Formula; Space group; Case; Theory; Remark; Result
SrCaCr₂O₅; Pmmm; -; PBEsol; not the ground state; "density of states within about 0.2 eV of the Fermi level 0.650 states/eV per atom; spin polarisation near the Fermi level 87.97 %"
θ-tantalum nitride; -; (0001)-plane biaxial strain: +0.5%; PBE+SOC; -; density of states within about 0.2 eV of the Fermi level 0.022 states/eV per atom
L11 NiCu; -; -; r2SCAN+rVV10; doubtful; "density of states within about 0.2 eV of the Fermi level 0.750 states/eV per atom; spin polarisation near the Fermi level -43.30 %; largest spin moment on one atom 0.284 μB"
FeWSn₂; P2₁; (010)-plane biaxial strain: +2.4%; PBEsol; -; "density of states within about 0.2 eV of the Fermi level 0.818 states/eV per atom; spin polarisation near the Fermi level -45.70 %; largest spin moment on one atom 2.154 μB; energy relative to the unstrained cell 13.83 meV/atom; mean in-plane stress, positive in tension 4.748 GPa"
Ag5NiSn2; Pmm2; -; PBEsol; -; density of states within about 0.2 eV of the Fermi level 0.364 states/eV per atom
HfNb₃Mo₂C₃; P3m1; -; PBEsol; -; density of states within about 0.2 eV of the Fermi level 0.494 states/eV per atom
In₂BSb₃; Imm2; -; PBE; -; density of states within about 0.2 eV of the Fermi level 0.080 states/eV per atom
cubic CaVO₃; Pm3̄m; -; PBE; -; density of states within about 0.2 eV of the Fermi level 0.304 states/eV per atom
TaO2; P63/mmc; -; vdW-DF-cx; -; density of states within about 0.2 eV of the Fermi level 0.898 states/eV per atom
MoRh₅; Cm; -; LDA; -; density of states within about 0.2 eV of the Fermi level 1.068 states/eV per atom
PtCuIn; F4̄3m; -; PBEsol; -; "density of states within about 0.2 eV of the Fermi level 0.401 states/eV per atom; mean Fermi velocity 9.574 10⁵ m/s; shear modulus (Hill average) 14.17 GPa; Young's modulus (Hill average) 41.06 GPa; elastic constant C11 150.2 GPa; elastic constant C12 126.6 GPa"
La2BiAlO6; P4/mmm; at 3 GPa; PBEsol; doubtful; density of states within about 0.2 eV of the Fermi level 0.303 states/eV per atom
NiAs-type molybdenum mononitride; P6₃/mmc; [11̄00] axis strained uniaxially by +1.5%; PBE; -; "density of states within about 0.2 eV of the Fermi level 0.486 states/eV per atom; mean Fermi velocity 6.705 10⁵ m/s; energy relative to the unstrained cell 3.207 meV/atom; uniaxial stress, positive in tension 6.612 GPa"
bcc tantalum; -; [110] axis strained uniaxially by +0.8%; PBE; -; "density of states within about 0.2 eV of the Fermi level 1.355 states/eV per atom; mean Fermi velocity 5.846 10⁵ m/s; energy relative to the unstrained cell 0.629 meV/atom; uniaxial stress, positive in tension 1.424 GPa"
ordered Ga₀.₅Al₀.₅; Cm; [001]–[010] shear strain: +6.75%; WC; -; "density of states within about 0.2 eV of the Fermi level 0.383 states/eV per atom; energy relative to the unstrained cell 5.175 meV/atom; shear stress 1.283 GPa"
NiCdGa₄Bi₄; C222; P = 4.5 GPa; vdW-DF-cx; -; density of states within about 0.2 eV of the Fermi level 0.469 states/eV per atom